compound & space group & system & theory & result \\
\hline
Pb4 Pd1 & #68 & [010] axis strained uniaxially by +1% & GGA-PBEsol & longest Pd bond length in the first coordination shell 2.906 angstrom; average Poisson strain -0.348 % \\
Mn$_{2}$AlB$_{2}$ MAB phase & - & - & AM05 & magnetic moment 0.14 μ_B/atom \\
B1 N2 Sc1 & #189 & in the unit cell of GaBN$_{2}$ & rev-vdW-DF2 & theoretical lowest direct band-gap energy E$_{dir}$ 0.552 eV \\
As1 F1 Sn1 & #216 & pressurized to 3 GPa & GGA-PBE & lattice parameter a 6.149 angstrom; ρ 6.074 g/cm³; average nearest-neighbor distance 2.663 angstrom; minimum first-shell coordination distance d$_{min}$ of As 2.663 angstrom; longest As bond length in the first coordination shell 2.663 angstrom; volume change -3.826 % \\